Computed values

Q: What does ωB97M-V//PBE0-D3(BJ) give for the gas-phase reaction Cd(OEt)2 → CdH(OEt) + MeCHO (remark: not checked against measurements)?
A: The enthalpy of activation at 298 K (one step) is 135.0 kJ/mol, the Gibbs free energy of activation at 298 K and 1 bar (one step) is 136 kJ/mol, the Gibbs free energy of activation at 500 K and 1 bar (one step) is 137 kJ/mol and the Gibbs free energy of activation at 700 K and 1 bar (one step) is 137 kJ/mol.

Q: What does PBE0-D3(BJ) give for the gas-phase reaction Al(tBu)3 + HF → Al(tBu)2F + isobutane (remark: not checked against measurements; the reactants first form a complex; the barrier from the reactants' complex may be much higher)?
A: The HTS − ΣH(separated reactants) at 298 K, one step is -31.1 kJ/mol and the single-step activation entropy from isolated reactants at T = 298 K, p = 1 bar is -145 J/(mol K).

Q: What does PBE0-D3(BJ) give for the gas-phase reaction Mg(nPr)2 → MgH(nPr) + propene (remark: not checked against measurements)?
A: The enthalpy of activation at 298 K (one step) is 122.7 kJ/mol and the entropy of activation at 298 K and 1 bar (one step) is -5 J/(mol K).

Q: What does ωB97M-V//ωB97X-D3(BJ) (ωB97X-V for some structures) give for the reaction WOCl4(g) + SiH4(g) → WO(SiH3)Cl3(g) + HCl(g) (remark: not checked against measurements)?
A: The singlet TS enthalpy relative to isolated reactants (T = 298 K) is 134.9 kJ/mol.

Q: What does ωB97M-V//ωB97X-D3(BJ) give for the gas-phase reaction Al(CH3)3 + SiH3OH → Al(OSiH3)(CH3)2 + CH4 (second reactant: a molecular model of a lone silanol, in its smallest model; surface modeled: silica) (remark: not checked against measurements)?
A: The singlet TS enthalpy relative to isolated reactants (T = 298 K) is -24.3 kJ/mol.

Task: estimate the PBE0-D3(BJ) result for the gas-phase reaction Si3H8 → SiH3SiSiH3 + H2 (remark: the same calculation in ωB97M-V missed its lab check on main-group barriers; the saddle lies below the separated products).
Answer: activation enthalpy at 298 K (one step) 189.6 kJ/mol and activation entropy at 298 K and 1 bar (one step) 5 J/(mol K)

Task: estimate the PW6B95-D3(BJ)//ωB97X-D3(BJ) result for the vapor-phase conversion of TaBr5 and Si2H6 into TaHBr4 and SiH3SiH2Br by exchange of ligands (remark: not checked against measurements).
Answer: singlet TS enthalpy relative to isolated reactants (T = 298 K) 58.5 kJ/mol

Task: estimate the ωB97M-V//PBE0-D3(BJ) result for the gas-phase reaction Sn(NEtMe)4 → SnH(NEtMe)3 + MeN=CHMe (remark: not checked against measurements).
Answer: enthalpy of activation at 298 K (one step) 219.0 kJ/mol, Gibbs free energy of activation at 298 K and 1 bar (one step) 221 kJ/mol, Gibbs free energy of activation at 500 K and 1 bar (one step) 222 kJ/mol and Gibbs free energy of activation at 700 K and 1 bar (one step) 223 kJ/mol

Q: What does CCSD(T)//ωB97M-V give for the gas-phase reaction InI3 + HF → InFI2 + HI (remark: not checked against measurements; the saddle lies below the separated products; the barrier from the reactants' complex may be much higher)?
A: The HTS − ΣH(separated reactants) at 298 K, one step is 52.8 kJ/mol.

Task: estimate the ωB97M-V//PBE0-D3(BJ) result for the gas-phase reaction Ti(NHtBu)(OMe)3 → Ti(NH2)(OMe)3 + Me2C=CH2 (remark: not checked against measurements).
Answer: enthalpy of activation at 298 K (one step) 289.8 kJ/mol, Gibbs free energy of activation at 298 K and 1 bar (one step) 288 kJ/mol, Gibbs free energy of activation at 500 K and 1 bar (one step) 287 kJ/mol and Gibbs free energy of activation at 700 K and 1 bar (one step) 287 kJ/mol

Q: What does ωB97M-V//PBE0-D3(BJ) give for the gas-phase reaction Ge(iBu)4 → GeH(iBu)3 + Me2C=CH2 (remark: not checked against measurements)?
A: The enthalpy of activation at 298 K (one step) is 352.4 kJ/mol, the Gibbs free energy of activation at 298 K and 1 bar (one step) is 350 kJ/mol, the Gibbs free energy of activation at 500 K and 1 bar (one step) is 347 kJ/mol and the Gibbs free energy of activation at 700 K and 1 bar (one step) is 344 kJ/mol.

Q: What does ωB97M(2)//PBE0-D3(BJ) give for the gas-phase reaction TaBr5 + H2O → TaBr4(OH) + HBr (remark: not checked against measurements; the barrier from the reactants' complex may be much higher)?
A: The HTS − ΣH(separated reactants) at 298 K, one step is 13.0 kJ/mol.

Task: estimate the ωB97M-V//ωB97X-D3(BJ) result for the gas-phase abstraction RuCl4 + SiH3 → RuCl3 + SiH3Cl (remark: this method missed its lab check on activation energies; a ground state's spin is unsure).
Answer: H(TS) − H(separated reactants) at 298 K on the quartet path -204.1 kJ/mol

Q: What does r²SCAN-D4//ωB97X-D3(BJ) give for the reaction YCl3(g) + SiH4(g) → Y(SiH3)Cl2(g) + HCl(g) (remark: not checked against measurements; the saddle lies below the separated products)?
A: The singlet TS enthalpy relative to isolated reactants (T = 298 K) is 149.0 kJ/mol.

Q: What does r²SCAN-D4//PBE0-D3(BJ) give for the gas-phase reaction SiH3(NsBu2) + NH3 → SiH3(NH2) + HNsBu2 (remark: not checked against measurements; the barrier from the reactants' complex may be much higher)?
A: The HTS − ΣH(separated reactants) at 298 K, one step is 103.4 kJ/mol.

Q: What does PBE0-D3(BJ) give for the gas-phase reaction SiH3(nPr) → SiH2 + C3H8 (remark: the same calculation in ωB97M-V missed its lab check)?
A: The enthalpy of activation at 298 K (one step) is 278.7 kJ/mol and the entropy of activation at 298 K and 1 bar (one step) is 10 J/(mol K).

Task: estimate the PW6B95-D3(BJ)//ωB97X-D3(BJ) result for the gas-phase abstraction Ru(PhEt)(chd) + OH → Ru(cyclo[C(CHCH3)CHCHCHCHCH])(chd) + H2O (PhEt: ethylbenzene, chd: 1,3-cyclohexadiene) (remark: the same calculation in ωB97M-V missed its lab check on activation energies).
Answer: H(TS) − H(separated reactants) at 298 K on the doublet (S = 1/2) surface -60.0 kJ/mol

Task: estimate the r²SCAN-D4//PBE0-D3(BJ) result for the gas-phase reaction V(NMe2)4 + H2O → V(NMe2)3(OH) + HNMe2 (remark: not checked against measurements; the barrier from the reactants' complex may be much higher).
Answer: HTS − ΣH(separated reactants) at 298 K, one step 6.8 kJ/mol

Task: estimate the PBE0-D3(BJ) result for the gas-phase reaction MoMe6 + NH3 → MoMe5(NH2) + CH4 (remark: not checked against measurements; the barrier from the reactants' complex may be much higher).
Answer: HTS − ΣH(separated reactants) at 298 K, one step 75.2 kJ/mol and single-step activation entropy from isolated reactants at T = 298 K, p = 1 bar -166 J/(mol K)

Task: estimate the PW6B95-D3(BJ)//ωB97X-D3(BJ) result for the reaction ZrF4(g) + SiH4(g) → Zr(SiH3)F3(g) + HF(g) (remark: not checked against measurements; the saddle lies below the separated products).
Answer: singlet TS enthalpy relative to isolated reactants (T = 298 K) 199.1 kJ/mol

Task: estimate the r²SCAN-D4//ωB97X-D3(BJ) result for the gas-phase reaction MoO2Br2 + SiH3NHSiH3 → MoO(N(SiH3)2)(OH)Br2 (second reactant: a molecular model of an imide bridge; surface modeled: silicon nitride) (remark: not checked against measurements).
Answer: singlet TS enthalpy relative to isolated reactants (T = 298 K) 85.1 kJ/mol

Q: What does PBE0-D3(BJ)//ωB97X-D3(BJ) (ωB97X-V for some structures) give for the bimolecular gas-phase addition step CH3OH + MoOCl4 → Mo(CH3O)(OH)Cl4 (remark: not checked against measurements)?
A: The singlet TS enthalpy relative to isolated reactants (T = 298 K) is 80.3 kJ/mol.

Q: What does PBE0-D3(BJ) give for the gas-phase reaction Si(NMe2)3(NEtMe) → SiH(NMe2)3 + MeN=CHMe (remark: not checked against measurements)?
A: The enthalpy of activation at 298 K (one step) is 301.7 kJ/mol and the entropy of activation at 298 K and 1 bar (one step) is -14 J/(mol K).

Task: estimate the PBE0-D3(BJ) result for the gas-phase reaction Ge(dmamp)2 + H2O → Ge(OH)(dmamp) + Hdmamp (dmamp: 1-dimethylamino-2-methyl-2-propoxo) (remark: not checked against measurements; the barrier from the reactants' complex may be much higher).
Answer: HTS − ΣH(separated reactants) at 298 K, one step 53.0 kJ/mol and single-step activation entropy from isolated reactants at T = 298 K, p = 1 bar -150 J/(mol K)

Q: What does r²SCAN-D4//PBE0-D3(BJ) give for the gas-phase reaction Ti(nPr)(OMe)3 → TiH(OMe)3 + propene (remark: not checked against measurements)?
A: The enthalpy of activation at 298 K (one step) is 134.7 kJ/mol.

Q: What does PBE0-D3(BJ)//ωB97X-D3(BJ) give for the vapor-phase conversion of TiCl4 and Si2H6 into TiHCl3 and SiH3SiH2Cl by exchange of ligands (remark: not checked against measurements)?
A: The singlet TS enthalpy relative to isolated reactants (T = 298 K) is 107.1 kJ/mol.

Q: What does PBE0-D3(BJ) give for the gas-phase reaction TeF2 + NH3 → TeF(NH2) + HF (remark: not checked against measurements; the barrier from the reactants' complex may be much higher)?
A: The HTS − ΣH(separated reactants) at 298 K, one step is 49.2 kJ/mol and the single-step activation entropy from isolated reactants at T = 298 K, p = 1 bar is -153 J/(mol K).

Task: estimate the PW6B95-D3(BJ)//ωB97X-D3(BJ) result for the vapor-phase conversion of SiCl(CH3)3 and AlCl3 into SiCl2(CH3)2 and Al(CH3)Cl2 by exchange of ligands (remark: not checked against measurements).
Answer: singlet TS enthalpy relative to isolated reactants (T = 298 K) 116.1 kJ/mol

Q: What does PBE0-D3(BJ)//ωB97X-D3(BJ) give for the gas-phase reaction Si(OCH3)3(CH2CH2CH3) + SiH3NHSiH3 → Si(OCH3)2(N(SiH3)2)(CH2CH2CH3) + CH3OH (second reactant: a molecular model of an imide bridge; surface modeled: silicon nitride) (remark: not checked against measurements)?
A: The singlet TS enthalpy relative to isolated reactants (T = 298 K) is 116.1 kJ/mol.

Task: estimate the CCSD(T)//PBE0-D3(BJ) result for the gas-phase reaction B(NHtBu)3 → B(NH2)(NHtBu)2 + Me2C=CH2 (remark: not checked against measurements).
Answer: enthalpy of activation at 298 K (one step) 283.5 kJ/mol

Task: estimate the ωB97M(2)//PBE0-D3(BJ) result for the gas-phase reaction Mg(OiPr)2 + H2O → Mg(OH)(OiPr) + iPrOH (remark: not checked against measurements; the saddle lies below the separated products; the reactants first form a complex; the barrier from the reactants' complex may be much higher).
Answer: HTS − ΣH(separated reactants) at 298 K, one step -79.5 kJ/mol

Task: estimate the PBE0-D3(BJ)//ωB97X-D3(BJ) result for the gas-phase proton-transfer reaction WO2Cl2 + CH3OH → WO2(CH3O)Cl + HCl (remark: the same calculation in ωB97M-V missed its lab check on activation energies).
Answer: singlet TS enthalpy relative to isolated reactants (T = 298 K) 15.2 kJ/mol